Calculated properties

Calculations on SiGe (F-43m) at 6.25% Cd occupancy of the Ge site (1.5×10²¹ Cd atoms per cm³) (ordered alloy, periodic dopants in charge state q = 0, undoped lattice parameters from r2SCAN, w/o SOC) with HSE06 on r2SCAN geometries (remark: not checked against measurements) yield an energy shift of the top of the valence band on doping, with the cores of the host atoms lined up of 0.547 eV, a valence-band-edge spectral weight after doping of 73 %, a cadmium character of the valence band edge of 11 %, a host-core-aligned shift of the conduction band minimum (CBM) with doping of 0.151 eV, an unfolded weight at the conduction band edge Ec of 95 % and a Cd character of the CBM of 2.7 %.
Calculations on MgZnO2 (Pmc21) with W on 6.25% of the Zn sites (1.3×10²¹ cm⁻³) (ordered alloy, periodic array of neutral dopants, at the undoped r2SCAN lattice, site symmetry 1, no spin-orbit coupling) with TASK on r2SCAN geometries (remark: not checked against measurements; another form is close in energy, and other methods may prefer it) yield an energy shift of the top of the valence band on doping, with the cores of the host atoms lined up of -0.061 eV, a valence-band-edge spectral weight after doping of 83 %, a tungsten character of the valence band edge of 0.1 % and a minority-minus-majority spin splitting of the valence band maximum (VBM) of 0.002 eV.
Calculations on HfS2 (P-3m1) with N on 2.08% of the S sites (6.2×10²⁰ cm⁻³) (bulk layered crystal, periodic array of neutral dopants, at the undoped r2SCAN+rVV10 lattice, no spin-orbit coupling) with r2SCAN on r2SCAN+rVV10 geometries (remark: not checked against measurements) yield an energy shift of the top of the valence band on doping, with the cores of the host atoms lined up of 0.007 eV, a valence-band-edge spectral weight after doping of 96 %, a nitrogen character of the valence band edge of 0.3 %, a host-core-aligned shift of the conduction band minimum (CBM) with doping of 0.099 eV, an unfolded weight at the conduction band edge Ec of 95 % and a N character of the CBM of 0.4 %.
Calculations on SiGe (F-43m) with S on 3.12% of the Si sites (7.3×10²⁰ cm⁻³) (ordered alloy, periodic array of neutral dopants, at the undoped r2SCAN lattice, site symmetry -43m, no spin-orbit coupling) with LAK on r2SCAN geometries (remark: not checked against measurements; another form is close in energy, and other methods may prefer it; its carriers are neither clearly free nor bound) yield an energy shift of the top of the valence band on doping, with the cores of the host atoms lined up of -0.100 eV, a valence-band-edge spectral weight after doping of 96 % and a sulfur character of the valence band edge of 1.7 %.
With r²SCAN, we obtain for InGaZnO4 (R3m) with [Ti_Zn] = 4.9×10²⁰ cm⁻³ (4% of all Zn sites) (Ga/Zn layer-ordered crystal, periodic neutral dopants, pristine r2SCAN cell, no SOC) (remark: not checked against measurements) an energy shift of the top of the valence band on doping, with the cores of the host atoms lined up of -0.021 eV, a valence-band-edge spectral weight after doping of 82 %, a titanium character of the valence band edge of 0.1 %, a host-core-aligned shift of the conduction band minimum (CBM) with doping of -0.019 eV, an unfolded weight at the conduction band edge Ec of 99 % and a Ti character of the CBM of 0.2 %.
With TASK on r2SCAN+rVV10 geometries, we obtain for 2H-MoTe2 (P63/mmc) substitutionally doped with arsenic to 2.6×10²⁰ cm⁻³ (1% of the tellurium sites) (non-SOC calculation, bulk layered phase, ordered array of charge-neutral dopants, undoped lattice constants from r2SCAN+rVV10) (remark: not checked against measurements) an energy shift of the top of the valence band on doping, with the cores of the host atoms lined up of 0.066 eV, a valence-band-edge spectral weight after doping of 84 %, an arsenic character of the valence band edge of 3.7 %, a minority-minus-majority spin splitting of the valence band maximum (VBM) of 0.015 eV, a host-core-aligned shift of the conduction band minimum (CBM) with doping of 0.014 eV and an unfolded weight at the conduction band edge Ec of 99 %.